{"compound": "SiC (silicon carbide)", "space_group": "P63mc, No. 186", "system": "interstitial aluminum at the basal 30° Shockley partial with an silicon core, 4H polytype, Burgers vector 1/3⟨1-100⟩, line along ⟨11-20⟩, glide plane (0001), core structure: glide set, with its core atoms paired along the line, one defect per 12.3 Å of line", "method": "DFT (r2SCAN)", "dNN(Al), bulk, q = +3 [Å]": 1.89, "Löwdin atomic charge on Al in the bulk (q = +3) [e]": 0.89}
{"compound": "Si (silicon)", "space_group": "Fd-3m, No. 227", "system": "aluminum replacing silicon at the Shockley partial of 90° character, Burgers vector 1/6⟨112⟩, line along ⟨110⟩, glide plane (111), core structure: glide set, with the single-period reconstruction, one defect per 15.4 Å of line", "method": "DFT (r2SCAN)", "dNN(Al), bulk, q = -1 [Å]": 2.41, "Löwdin atomic charge on Al in the bulk (q = -1) [e]": 0.04}